1. a free-standing (111) film of 8 cation layers cut from polar orthorhombic (Pca21) HfO2, polar axis c, with 4 × (O replaced by 2 F) on each face per 45 Å² cell: r2SCAN+rVV10 (remark: not checked against measurements) expansion (+) or contraction (−) of the 2–3 cation layer spacing relative to bulk (numbering starts at the face the polarization points toward) 0.2 %, expansion (+) or contraction (−) of the 3–4 cation layer spacing relative to bulk (numbering starts at the face the polarization points toward) 0.6 %, expansion (+) or contraction (−) of the 4–5 cation layer spacing relative to bulk (numbering starts at the face the polarization points toward) 0.7 %, expansion (+) or contraction (−) of the 5–6 cation layer spacing relative to bulk (numbering starts at the face the polarization points toward) 0.9 %, expansion (+) or contraction (−) of the 6–7 cation layer spacing relative to bulk (numbering starts at the face the polarization points toward) 1.1 %